r²SCAN predicts that Sn7Ir3 in Im-3m, No. 229 has a states at Fermi level with spin-orbit coupling of 0.18 per eV per atom. r²SCAN predicts that Zn2CuSr2 in C2/m, No. 12 has an electrons per atom (filled shells, Cu 3d) of 9.9, a band centre from the Fermi level (filled shells, Cu 3d) of -2.96 eV, an electrons per atom (filled shells, Zn 3d) of 10 and a band centre from the Fermi level (filled shells, Zn 3d) of -7.39 eV. r²SCAN predicts that Mg2LaSr in P4/mmm, No. 123 has a wavelength (dip in reflectance) of 450 nm and a reflectance (dip in reflectance) of 49 %. r2SCAN+rVV10 gives HfK4Se4 in P4_2/nmc, No. 137 a mean Bader charge (K) of 0.81 e, a mean Bader charge (Hf) of 1.93 e and a mean Bader charge (Se) of -1.29 e. r²SCAN gives MoVEu2O8 in I-4, No. 82 a theoretical band gap of 0.00 eV. r²SCAN predicts that ZnRh3Mg3 in Cmmm, No. 65 has a colour CIELAB (L*) of 77, a colour CIELAB (a*) of 2, a colour CIELAB (b*) of 3 and a colour CIELAB (C*) of 3. r²SCAN predicts that Zn4BaGe3 in P4/mmm, No. 123 has a permittivity at 633 nm (ε1) of 4.7 and a permittivity at 633 nm (ε2) of 22. r²SCAN predicts that Pt5Pd4Ge4 in I4/m, No. 87 has a states at the Fermi level of 0.37 per eV per atom. r2SCAN + SOC predicts that BiLuO3 in R3c, No. 161 has a valence spin splitting of 30 meV, a conduction spin splitting of 280 meV and a conduction spin splitting coefficient α of 1.1 eV Å. r²SCAN gives AlMnTa in Imma, No. 74 a volume of 15.0 Å³ per atom. r2SCAN+U+rVV10 predicts that CrScNaCl6 in C2/c, No. 15 has a magnetisation of 0.22 T. r²SCAN predicts that Al2CaO4 in P2_1/m, No. 11 has a hole mass (along a) of 0.57 m_e and a hole mass (along b) of 1.7 m_e. r2SCAN+rVV10 shifted to the HSE06 gap gives AgYBaSe2S in Cmcm, No. 63 a refractive index at 589 nm (along a) of 2.72, a refractive index at 589 nm (along b) of 2.66 and a refractive index at 589 nm (along c) of 2.68. r²SCAN gives CaScSi3O8(OH) in P-1 an electrons per atom (filled shells, O 2p) of 5.2 and a band centre from the valence band top (filled shells, O 2p) of -2.31 eV. r2SCAN+rVV10 gives C18H14N2O4 in P-1 a mean Bader charge (C) of 0.30 e, a mean Bader charge (H) of 0.16 e, a mean Bader charge (O) of -1.25 e and a mean Bader charge (N) of -1.34 e. r2SCAN+rVV10 predicts that C14H24N2O16S2 in P-1, No. 2 has a nearest neighbours (H–O) of 0.98 Å, a nearest neighbours (H–N) of 1.04 Å, a nearest neighbours (C–H) of 1.08 Å, a nearest neighbours (C–O) of 1.24 Å, a nearest neighbours (C–C) of 1.38 Å and a nearest neighbours (O–S) of 1.45 Å. r²SCAN predicts that GdCu2ScO2Se2 in P4mm has a hole mass (in the ab plane) of 0.60 m_e and a hole mass (along c) of 2.7 m_e. r²SCAN predicts that In4Pd2YLa in Amm2, No. 38 has an absorption of a small sphere in water (400 to 700 nm) of 17 μm²/μm³ and an absorption of a small sphere in water (700 to 1350 nm) of 5.6 μm²/μm³. r2SCAN+U+rVV10 gives FeI2Cl2 in Cmmm, No. 65 a net moment of 0.00 μB per atom. r2SCAN+rVV10 predicts that URb3Sb3Se8 in R-3m, No. 166 has a nearest neighbours (U–Se) of 2.85 Å, a nearest neighbours (Sb–Se) of 2.88 Å and a nearest neighbours (Rb–Se) of 3.41 Å. r2SCAN+rVV10 gives Sn3Se2Cl2 in C2/m, No. 12 a mean electron mass of 0.23 electron masses. HSE predicts that UPrBa2O6 in I4/m, No. 87 (remark: 4f moments left out) has a sizes of the largest moments within atomic spheres (U) of 0.88 μB. r²SCAN predicts that Mo2Ti4C3P3 in C2/c, No. 15 has a mean Bader basin volume (Ti) of 8.5 Å³, a mean Bader basin volume (Mo) of 12.5 Å³, a mean Bader basin volume (C) of 11.9 Å³ and a mean Bader basin volume (P) of 18.3 Å³. r2SCAN+rVV10 shifted to the HSE06 gap predicts that C10H10Cl2CoN2O2 in C2/c, No. 15 has a refractive index at long wavelengths of 1.72, an electronic permittivity of 2.97, a refractive index at 589 nm of 1.76, a birefringence at long wavelengths of 0.354, a birefringence at 589 nm of 0.389 and a Abbe number of 31.